HfSi3C4 (P-4m2, #115) by r²SCAN (remark: doubtful) => static dielectric constant 12.9
K2CaMgF6 (Fm-3m) by PBEsol => static dielectric constant 13.4
NaLuO2 (P63/mmc), at 4 GPa by r²SCAN => static dielectric constant 12.5
TiLi3NaS4 (P-43m, #215) by r²SCAN => static dielectric constant 6.1
CuLi2PS4 (I-4, #82) by r²SCAN => static dielectric constant 7.6
ZnBa2H6 (P-3m1, #164), +2.4% biaxial strain in the (0001) plane, other dimensions held by r2SCAN+D4 => static dielectric constant 16.9
Sn2CaO5 (C2/c, #15) by r2SCAN+D3(BJ)-ATM => static dielectric constant 16.2
hexagonal Ga2S3 (P61), +2% biaxial strain in the (11-20) plane, other dimensions held by PBEsol => static dielectric constant 10.3 [experimental value: unstrained Ga2S3 (γ, F-43m): static permittivity 7.5 (298 K, infrared reflectivity)]
OsRbCsO2F4 (Cm, #8), -1.5% biaxial strain in the (001) plane by PBEsol (remark: doubtful) => static dielectric constant 9.0
AlGa4In2N7 (Imm2, #44) by PBEsol (remark: doubtful) => static dielectric constant 11.7
LaSbO4 (C2/c, #15), on the lattice of LaBiO4 by PBEsol => static dielectric constant 19.4
ZnSiAs2 (Pna21, #33) by r²SCAN => static dielectric constant 12.2